Computed values

crystal & space group & case & experiment & functional & remark & result \\
\hline
Nb2GaC MAX phase & #194 & - & a = 3.13, c = 13.56 Å & DFT-r2SCAN & - & lattice parameter a 3.139 Å; unit-cell edge length c 13.553 Å \\
L21 Rh2CuSn & - & - & a = 6.146 Å (Heusler) & DFT-r2SCAN & - & lattice parameter a 6.154 Å \\
Sr and Zr co-doped wurtzite AlN (12.5% and 12.5% of cation sites, respectively) & - & stress-free, Al36Sr6Zr6N48 SQS supercell, one configuration & - & DFT-r2SCAN & not checked against measurements & lattice parameter a 3.282 Å; unit-cell edge c 5.177 Å \\
wurtzite-structure Ga0.75Sc0.25N with 2.08% of its cation sites occupied by Lu & - & stress-free, Ga35Sc12LuN48 SQS supercell, one configuration & - & DFT-PBEsol & not checked against measurements & lattice parameter a 3.279 Å; unit-cell edge c 5.204 Å \\
rocksalt LaSe & - & - & a = 6.06 Å (rock-salt) & DFT-r2SCAN & without dispersion, so weakly bound layers or chains may lie too far apart & lattice parameter a 6.108 Å \\
layered h-Al0.67Sc0.33N (constrained flat) doped with 2.08 cat.% Mg and with O on 2.08% of the anion sites & - & stress-free, Al31Sc16MgN47O SQS supercell, one configuration & - & DFT-r2SCAN & not checked against measurements & lattice parameter a 3.437 Å; unit-cell edge c 4.291 Å \\
bulk cubic perovskite SrNbO3 & - & no applied stress & - & r²SCAN+rVV10 & not checked against measurements & lattice constant a 4.026 Å \\
zinc blende AlN with In on 33.3% of the cation sites & - & stress-free, one quasi-random Al32In16N48 cell & - & r²SCAN+rVV10 & not checked against measurements & lattice parameter a 4.564 Å \\
AlN & #186 & wurtzite, at a fixed hydrostatic pressure of 8 GPa & - & DFT-PBEsol & - & lattice parameter a 3.079 Å; unit-cell edge length c 4.914 Å \\
Mg and V co-doped wurtzite AlN (16.7% and 8.33% of cation sites, respectively) & - & stress-free, Al36Mg8V4N48 SQS supercell, one configuration & - & r²SCAN+rVV10 & not checked against measurements & lattice parameter a 3.154 Å; unit-cell edge c 5.005 Å \\
polar orthorhombic (Pca21) Hf0.5Zr0.5O2 with Sb on 18.8% of the cation sites and compensating vacancies on 4.69% of the O sites & - & stress-free, one quasi-random Hf13Zr13Sb6O61 cell & - & DFT (LDA) & not checked against measurements & lattice parameter a 5.264 Å; cell parameter b 5.040 Å; unit-cell edge c 5.072 Å \\
orthorhombic Pca2₁ ZrO2 & - & relaxed lattice, no epitaxial constraint & - & DFT-r2SCAN & - & lattice parameter a 5.286 Å; cell parameter b 5.072 Å; unit-cell edge c 5.097 Å \\